Computed values

r2SCAN+SOC run on trigonal LaY2Ga6 intermetallic (P-31m), Sn at the Ga position (Sn_Ga), site fraction 1/18 finished: density of states within about 0.4 eV of the Fermi energy = 0.377 states/eV per atom
HSE run on AsP3, 2D form (remark: doubtful) finished: electron affinity χ = 3.7 eV
GGA-PBEsol run on Ba2Pt3PdGa4 (C222) finished: unit cell dimension a = 6.297 Å, lattice constant b = 6.345 Å, unit-cell edge length c = 10.23 Å
LDA run on SrPd2GaSn (P4/nmm) finished: density of states within about 0.2 eV of the Fermi energy = 0.570 states/eV per atom
PET-OMat-S (machine-learned potential) run on orthorhombic Ti5Sn intermetallic (Cmmm) finished: mean atomic volume = 18 Å3/atom
vdW-DF3-opt1 run on SrPtAu11 (P-1), neutral H interstitial, 26-atom cell, from the pure elements (remark: doubtful: it includes the strain energy of another functional's geometry) finished: formation energy E_f = 0.3 eV
v2-sregTM run on Ir2In3 intermetallic, (0001)-oriented slab, approx. thickness 11 Å, Ga instead of the outermost In finished: WF = 4.9 eV
r²SCAN run on cubic lanthanum gold germanide La2AuGe (Fm-3m), (110)-oriented surface, slab thickness = 7.9 Å finished: theoretical energy gap = 0.0 eV
GGA-PBEsol run on orthorhombic chromium indium sulfide CrIn2S4 (Imma) finished: mean atomic volume = 21 Å3/atom
BLYP run on Na2ScSbTe4 (P2/m), neutral Na vacancy (site 1 of 2), 32-atom cell finished: theoretical width of the largest electronic gap close to E_F = 1.034 eV, theoretical E_gap (HOMO-LUMO) = 0.000 eV
HSE12s run on monoclinic GeN2Sr6 (C2/m) finished: theoretical energy gap = 0.0 eV
r²SCAN run on TaMoNiAl (F-43m), (110) surface, 6.5 Å film finished: density of states within about 0.2 eV of the Fermi energy = 0.969 states/eV per atom